tetragonal ZnIr5Mg2B2 (P4/mbm) (at the r2SCAN equilibrium geometry) was studied in LAK + Boltzmann transport with a constant mean free path (remark: the same calculation in r2SCAN missed its lab check; so anisotropic that a polycrystal's value can lie far from the mean), where its single-band carrier concentration at 295 K from the absolute value of the mean RH equals 8.61 ×10²² cm⁻³ and its Hall mobility per nanometre of carrier mean free path (T = 295 K) equals 0.581 cm²/(V s).
Within LAK ΔSCF on r²SCAN geometries, an O atom (neighbours Zn at 2.00 Å (which has 4 O), Zn at 2.00 Å (3 O), Zn at 2.03 Å (4 O), In at 2.19 Å (6 O); 2.61 Å from the defect) at interstitial H (charge -1; as H on metal; nearest metals Zn at 1.7 Å, Zn at 1.7 Å, In at 2.7 Å, In at 3.0 Å and Zn at 3.0 Å) in amorphous InZnO_x (In/Zn = 1/5) (remark: not checked against measurements; a learned potential made the glass; usually not the lowest form at this charge; without the cell's charged background, about 0.2 eV higher per unit of positive charge) is found to have a ΔEB(O 1s) with respect to the pristine-film O average of -0.25 eV.
Within hybrid DFT (HSE06), a substitutional bismuth impurity at the silicon site (Bi_Si) in α-quartz SiO2 (P3221) (net spin moment: 1 μB for charge 0, 0 μB for charge -1) is found to have an acceptor ionization energy (0/1-) of 3.32 eV and a (0/1-) acceptor level below the conduction band of 4.50 eV.
The reaction NH2* + AcOH → OAc* + NH3 (AcOH = acetic acid) on amorphous Si3N4 with surface densities of 4.3 NH2 and 4.3 NH per nm² (1.16 nm² supercell) was studied in optB88-vdW//r²SCAN+rVV10 (remark: not checked against measurements; its edge-sharing tetrahedra may be unusually reactive; one patch of a glass that a learned potential made; the slab has a lower form), where its ΔE, separated reactants → adsorbed products equals -1.02 eV, its ΔE_rxn (separated reactants → separated products) equals -0.68 eV and its product desorption energy equals 0.34 eV.
Within HSE06 on r²SCAN+rVV10 geometries, the 180° (010) wall between ferroelectric domains of Pca21 orthorhombic Hf0.375Zr0.625O2 (opposite tetragonal pattern on the two sides, polar layers in registry, local Pbca structure, one random alloy configuration, 168-site supercell) (remark: not checked against measurements) is found to have a DW energy of 0.0 mJ/m² and a mean barrier for the wall to move one step, held flat (with oxygen crossing the cation plane) of 264 mJ/m².
An H atom (neighbours Zn at 1.64 Å (which has 3 O), Zn at 1.73 Å (3 O); nearest O at 2.58 and 2.68 Å) at an O vacancy holding one H (charge 0; as H on metal; the missing O was bonded to 1 In and 3 Zn; nearest metals In at 1.9 Å, Zn at 1.9 Å, In at 2.4 Å, In at 2.6 Å and Zn at 3.2 Å) in amorphous InZnO_x (In/Zn = 1/2) was studied in DFT (r2SCAN) (remark: not checked against measurements; a learned potential made the glass; it may ionize in a larger cell; this form is never the stable one in HSE06), where its ¹H isotropic hyperfine parameter a equals 10.6 MHz, its principal ¹H hyperfine coupling constant of least magnitude equals 9.7 MHz, its second-strongest principal hyperfine coupling to the hydrogen-1 nucleus equals 9.9 MHz and its principal ¹H hyperfine coupling constant of greatest magnitude equals 12.4 MHz.
one Sc atom on a free-standing graphene membrane from which one C atom has been removed was studied in HSE06+rVV10 on r²SCAN+rVV10 geometries (remark: the same calculation in r2SCAN+rVV10 missed its lab check), where its −ΔE_ads at the most stable site, relative to the free atom equals 6.42 eV, its ETS (through-sheet penetration, free atom = 0) equals -1.99 eV, its energy relative to an adatom on the pristine sheet at its deepest site equals -5.22 eV and its relative energy of the pass-through transition state (zero: adatom on pristine sheet) equals -0.79 eV.
Within r²SCAN+SOC, orthorhombic Cd2PtBa (Cmcm) (relaxed using the r2SCAN functional, a the shortest axis and b the longest) is found to have a ballistic-limit conductance per cross-sectional area, current crossing the (111) plane of 0.408 ×10¹⁵ S/m².
NiAl (CsCl structure) Σ3 (112)[1-10] STGB containing Mn substituted for Al (GB solute coverage = 2.49 atoms nm⁻²) was studied in r²SCAN + Landauer transport (remark: this method missed its lab check on pure metals' clean boundaries; the functionals differ widely on the added resistance; what a magnetic solute adds depends strongly on the functional; may not be converged), where its solute contribution to the specific grain boundary resistance equals 0.081 fΩ m², its resistance-area product equals 0.371 fΩ m², its ⟨R⟩, average electron reflection probability equals 28.0 % and its specific Landauer conductance (per unit area) equals 0.7539 ×10¹⁵ S/m².
Within B2GP-PLYP-D3(BJ)//ωB97X-D3(BJ), the gas-phase dissociative ionization e⁻ + Se(OH)(OMe) → Se(OMe)⁺ + OH + 2 e⁻ (remark: not checked against measurements) is found to have a reaction threshold energy from thermochemistry at 0 K of 11.45 eV.
Within LDA + Kubo-Greenwood on PBEsol geometries, Ti3Al in the amorphous state (simulated melt quench, clamped nuclei) (remark: the same calculation in r2SCAN missed its lab check on glasses; a learned potential made the glass) is found to have a residual dc resistivity of 161 micro-ohm cm.
polar orthorhombic Hf0.5Zr0.5O2 whose cation sites are 6.25% Al and 6.25% Sc, with 3.12% of the O sites vacant to compensate (zero external stress, random alloy modelled by one Hf14Zr14Al2Sc2O62 SQS) was studied in r²SCAN+rVV10 (remark: a more distorted form of the stress-free polar phase is lower), where its density equals 7.711 g/cc and its effective polar-mode frequency equals 283 1/cm.
monoclinic AlCu (C2/m) (Cu excess of 0.2 at.%, monoclinic cell setting with β = 125°) was studied in PBEsol + transition-state theory with r²SCAN vibrations (remark: the same calculation in r2SCAN missed its lab check on diffusion in compounds; leaves out a mechanism that could be faster; a lower path may exist), where its Ea(Df.u., ∥ b, 300 °C) for net transport of whole formula units, non-tracer equals 1.77 eV, its base-10 logarithm of the formula-unit diffusion coefficient for net, non-tracer transport along [010], in cm²/s, at 100 °C equals -25.0, its base-10 logarithm of the formula-unit diffusion coefficient for net, non-tracer transport along [010], in cm²/s, at 300 °C equals -16.8 and its base-10 logarithm of the formula-unit diffusion coefficient for net, non-tracer transport along [010], in cm²/s, at 400 °C equals -14.5.
Within HSE06-D3(BJ)//r²SCAN+rVV10, the reaction [C8H17S]* + Mo(CO)6 → [C8H17S]Mo(CO)5* + CO at a full inhibitor layer of 1-octanethiol (bound by OctSH + OH* → C8H17S* + H2O; 4.5 per nm²), less one molecule per cell, on amorphous Al2O3 with 7.2 OH per 100 Å² of surface (1.11 nm² supercell) (remark: not checked against measurements; an unconfirmed saddle; one patch of a glass that a learned potential made; the slab has a lower form) is found to have an ETS − E(separated reactants) of 2.19 eV and a barrier height measured from the adsorbed state of 2.70 eV.
Within transition-state theory on r²SCAN+rVV10, the reaction Me* + H* → CH4 (ligand's removal by adsorbed hydrogen; following CH4 → Me* + H*) on pristine Mo(110) surface (1.12 nm² surface cell) (remark: not checked against measurements; a higher saddle may lie on the way) is found to have a log k (base 10, s⁻¹), 100 °C of -7.8, a log k (base 10, s⁻¹), 200 °C of -3.2, a log k (base 10, s⁻¹), 300 °C of -0.2 and a log k (base 10, s⁻¹), 400 °C of 2.0.
Within detailed balance with unit sticking on r²SCAN+rVV10//rev-vdW-DF2, Rh(hfac)(CO)2 adsorbed on Rh(211) (hfac: hexafluoroacetylacetonate) (remark: the same calculation in rev-vdW-DF2 missed its lab check on binding energies; the slab's lower magnetic state isn't used) is found to have a log10 of the rate constant for desorption in s⁻¹ at 200 °C of -31.8, a log10 of the rate constant for desorption in s⁻¹ at 300 °C of -23.1 and a log10 of the rate constant for desorption in s⁻¹ at 400 °C of -17.1.
Within hybrid DFT (HSE06), interstitial Ti in 4H-SiC (P63mc) (4H polytype, charge 0, spin 1, about Cs symmetry, nucleus: C with 4 Si at 1.83 to 1.98 Å and 1 Ti at 2.13 Å, 2.13 Å from the atom with the most spin) (remark: the ground state is unsure) is found to have an isotropic HFCC for ¹³C of -3.68 MHz, a b(¹³C) (where A∥ = a + 2b) of -1.89 MHz, a net unpaired spin inside the atomic Voronoi polyhedron of 0.123 electrons and a p-orbital spin population in the atom's PAW sphere of 0.041 electrons.
Within ωB97M(2)//PBE0-D3(BJ), the gas-phase reaction BH2(iPr) → BH2 + iPr (remark: not checked against measurements) is found to have a bond dissociation enthalpy (BDE) at 298 K of 417.0 kJ/mol.
Within transition-state theory on ωB97M-V//r²SCAN+rVV10, the reaction BuSH → SBu* + H* (by S-H scission; BuSH = butanethiol) on hexagonal La2O3(0001) surface with a hydroxyl density of 10.0 OH/nm² (supercell area 1.20 nm², p_gas = 10 Pa) (remark: r2SCAN+rVV10 missed its lab check on sticking probabilities; includes a rearrangement of the surface; no saddle was found; the product can fall back, so it assumes a further step that takes 1 s; the slab has a lower form; the surface has many forms, and lower ones may exist; with estimated vibrations) is found to have a log10 of the site-normalized net reaction rate in s⁻¹ at 150 °C, with competing channels neglected of 0.0, a log10 of the site-normalized net reaction rate in s⁻¹ at 250 °C, with competing channels neglected of -2.6, a log10 of the site-normalized net reaction rate in s⁻¹ at 350 °C, with competing channels neglected of -4.3 and a log10 of the site-normalized net reaction rate in s⁻¹ at 450 °C, with competing channels neglected of -5.5.
Nb on Al's site in a stack of amorphous Al2O3 between Mo(110) electrodes with 6.2 more O per nm² (2.1 Å from the electrode's outer plane at interface 1, at a site bonded to 5 O, 8.9×10¹³ per cm²) was studied in DFT (PBEsol) (remark: one site in one model; not checked against measurements), where its formation energy at the electrode's Fermi level (against bcc Nb and fcc Al) equals 1.24 eV.
Within ωB97X-D3(BJ), gaseous AuMe(C2H4)⁻ (doublet, anion of: (ethylene)(methyl)gold) is found to have a length of the shortest bond between central Au and ligand C of 2.096 Å, a maximum centre-to-ligand Au–C distance of 2.909 Å and a C-Au-C2H4 angle of 163 degrees.
Within hybrid DFT (HSE06), the oxygen monovacancy (V_O) in bromellite (BeO) (charge state q = 0) (remark: a lower structure may have been missed; this charge state may not be the stable one) is found to have a vacancy–Be distance (4 nearest Be atoms) of 1.60 Å.
Within LAK on r²SCAN geometries, a Zn atom (bonded to 4 O; 2.74 Å from the defect) at an O vacancy holding two H (charge +2; as one H on metal and a hydroxyl; the missing O was bonded to 3 In and 1 Zn; nearest metals In at 2.1 Å, In at 2.1 Å, In at 2.6 Å, Zn at 2.7 Å and Ga at 3.2 Å) in amorphous InGaZnO4 quenched at 3 K/ps (remark: such values missed their lab check; a learned potential made the glass) is found to have a ⁶⁷Zn quadrupole coupling constant (C_Q) of 19.3 MHz.
interstitial H2 in a-InGaZnO with In:Ga:Zn = 1:3:6 was studied in HSE06 (relaxed in HSE06) (remark: a learned potential made the glass; not checked against measurements), where its standard deviation over void-adjacent sites of the lowest single-step barrier for H2 dissociation into a metal-bound H and a hydroxyl in charge state 0 equals 0.29 eV and its site-to-site standard deviation of the lowest activation energy for a single H2 hop (sites beside voids, charge 0) equals 0.37 eV.
An In atom (bonded to 6 O; 3.76 Å from the defect) at interstitial H (charge -1; as H on metal; nearest metals Ga at 1.5 Å, Ga at 2.2 Å, Ga at 2.8 Å, Ga at 3.1 Å and Ga at 3.7 Å) in amorphous InGaO_x (In/Ga = 1/2) was studied in DFT (r2SCAN) (remark: not checked against measurements; a learned potential made the glass; usually not the lowest form at this charge; includes a lasting rearrangement of the glass; without the cell's charged background, about 0.2 eV higher per unit of positive charge; with the core hole its sign may differ), where its In 1s binding energy shift without final-state effects, relative to the In average in the defect-free film equals -0.28 eV and its initial-state indium 1s core-electron binding energy minus that of the same atom without the defect equals 0.01 eV.
Within r²SCAN+rVV10, the reaction Si-O + HCl → Si-Cl + H-O of one molecule with one Si-O bond in organosilicate glass (SiCOH) with CH2 as a quarter of its bridges (modelled as Si32C16O48H32) (at one 1.63 Å bond picked as typical, with the attacked Si bonded to 3 O and 1 C, and the leaving O to 2 Si at an angle of 140° to the bond) (remark: barely checked against measurements; the glass is a bond-switching model; probably about 0.2 eV too low, to judge by coupled cluster on molecules; the attacked bond doesn't fully break) is found to have an ETS (vs. free gas + empty glass) of 1.43 eV and a transition-state energy above the molecule's lowest state beside the bond of 1.78 eV.
gaseous Hf(SH)3 (name: tris(sulfanyl)hafnium) was studied in ωB97M-V//ωB97X-D3(BJ) (remark: not checked against measurements), where its IE_v equals 7.33 eV, its adiabatic ionisation potential (AIP) equals 6.98 eV, its vertical electron affinity (VEA) equals 1.12 eV, its adiabatic electron affinity EA_ad (anion undergoes rearrangement) equals 3.53 eV and its vertical detachment energy of the rearranged anion equals 4.48 eV.
single-layer HfSe2 capped with an oppositely oriented SnSe2 monolayer in the AbC AcB arrangement (site letters run upward, cations lowercase and anions uppercase, layers constrained to equal in-plane lattice constants) was studied in rev-vdW-DF2 with spin-orbit coupling (remark: not checked against measurements), where its VBM at Γ relative to the vacuum level above equals -5.592 eV, its VBM weight on layer 1 from the bottom equals 98 %, its VBM weight on layer 2 from the bottom equals 2 %, its M-valley conduction band edge Ec relative to the vacuum level on the upper side equals -5.386 eV, its layer-projected weight of the conduction band minimum (CBM) on layer 1 from the bottom equals 3 % and its layer-projected weight of the conduction band minimum (CBM) on layer 2 from the bottom equals 97 %.
A substitutional tellurium impurity at the oxygen site (Te_O) in baddeleyite (ZrO2) (O site with 3 Zr ligands, mean bond length 2.09 Å, net spin moment 1 μB when the charge is +1 and 0 μB when it is 0) was studied in DFT (r2SCAN) (remark: it has rearranged away from the named sites; one charge is never the lowest (negative U); such values missed their lab check), where its Franck–Condon relaxation energy in charge state +1 after a vertical transition from charge state 0 equals 0.88 eV, its Huang-Rhys parameter for charge state +1, from the relaxed geometry of charge state 0 equals 30, its effective phonon energy ħΩ in charge state +1, along the +1/0 configuration coordinate equals 23 meV, its Franck–Condon relaxation energy in charge state 0 after a vertical transition from charge state +1 equals 1.01 eV, its Huang-Rhys parameter for charge state 0, from the relaxed geometry of charge state +1 equals 33 and its effective phonon energy ħΩ in charge state 0, along the +1/0 configuration coordinate equals 25 meV.
Within DFT (r2SCAN), substitutional tin (Sn_Si) in diamond cubic Si (Fd-3m) (charge state q = 0) is found to have a Sn-Si bond length (4 nearest Si atoms) of 2.53 Å and a k_stretch(Sn–Si) for the 4 nearest Si atoms of 8.0 eV/Å².
Zr-substituted ZnO (P63mc, Zn-site dopant fraction 2.08%, dopant density 8.8×10²⁰ cm⁻³) (neutral dopants arranged periodically, fixed undoped r2SCAN cell, without spin-orbit interaction) was studied in TASK on r²SCAN geometries (remark: the same calculation in HSE06 missed its lab check), where its increase in the optical gap ΔEg,opt (undoped host, rigid bands, equal electron density) equals 1.584 eV, its optical mass m_opt of the unperturbed host bands filled to the same electron concentration equals 0.506 m_e and its ħω_p (unscreened, undoped host in the RBA, equal electron density) equals 2.19 eV.
Within ωB97M-V//ωB97X-D3(BJ), the unimolecular decomposition of the free POI cation to O + PI⁺ (remark: not checked against measurements) is found to have a dissociation energy at 0 K of 5.38 eV.